First-principles data

Crystal; Symmetry; Case; Functional; Remark; Result
TaWCo4B2; P21/m; -; r²SCAN; -; volume 11 Å3/atom
AuAlWO6; Pmma; -; r²SCAN; -; enthalpy of formation -1.9 eV/atom
Rb3Sb2I6Br3; P-3m1; -; diffusion Monte Carlo on cohesion (with LDA's fixed nodes); -; DMC cohesive energy 2.46 eV/atom
Ta2WO8; Cm; -; HSE06; -; theoretical bandgap energy 3.0 eV
Al3B2; P2/m; -; r²SCAN; -; magnetization M 0.0 μB/atom
CuGa3P2S2; P-4m2; -; r2SCAN+rVV10; -; bulk elastic modulus 89 GPa
Ta2Fe3Co; R-3m; -; r²SCAN; the magnetic order is undecided; "maximum local magnetic moment 2.31 Bohr magnetons; μ_0M_s 0.00 T; Fermi-level spin polarization magnitude 0.00 %; energy gain of the FM state over the most stable alternative spin configuration -4 meV per magnetic atom"
Rb3SbTe4; Pnma; (010) facet; r2SCAN+rVV10; -; surface energy per unit area 0.2 J/m^2
Cs3Ag3Bi2; Cmce; -; HSE06; -; theoretical bandgap energy 1.4 eV
Fr2PtSb2; Cmcm; -; r²SCAN; -; bulk elastic modulus 16 GPa
FeCoAl2; P4/mmm; -; r²SCAN; -; enthalpy of formation -0.4 eV/atom
Hf4Zr3N; P63/m; -; r²SCAN; -; "density 10.32 g/cc; E_hull (compound itself excluded from the hull) 31 meV atom⁻¹; atomization energy per atom 6.42 eV/atom; density of states at the Fermi level 0.52 per eV per atom"